Calculated properties

According to rev-vdW-DF2, W(CO)6 adsorbed on bare NiAl(110) (coverage 1.08 per nm², intact) (remark: at best metastable, as a reacted form is lower in r2SCAN+rVV10) has a shortest bond from adsorbate C to surface Ni of 1.84 Å.
At the rev-vdW-DF2 level, CH₃CCH/Ni(111) shows a shortest C–Ni bond length between adsorbate and surface of 1.95 Å, a d_C–H of the adsorbed species of 1.10 Å and a longest C-C bond length in the adsorbate of 1.51 Å.
According to rev-vdW-DF2, CH₃CH(CH₃)NC(CH₃)NC(CH₃)CH₃ adsorbate on Ni-terminated δ-Ni₂Si(100) (lattice axes b < a < c) has a shortest C–Ni bond length between adsorbate and surface of 2.04 Å, a shortest N–Ni bond length between adsorbate and surface of 1.90 Å, a longest C-C bond length in the adsorbate of 1.53 Å and a max. C-N bond length (adsorbate) of 1.49 Å.
According to r²SCAN+rVV10, pyridine adsorbed on bare NiSi(010), in the setting Pnma, whose b is the shortest axis (coverage 0.89 per nm², intact) (remark: the thin slab distorts; the surface is metastable, as it has a lower form) has a shortest bond from adsorbate C to surface Ni of 2.10 Å, a shortest bond from adsorbate C to surface Si of 2.04 Å, a shortest bond from adsorbate N to surface Si of 1.83 Å, a largest adsorption-induced change in C-N bond length of 0.156 Å, a largest change in carbon-carbon bond length on adsorption of 0.108 Å and a largest adsorption-induced change in C-H bond length of 0.013 Å.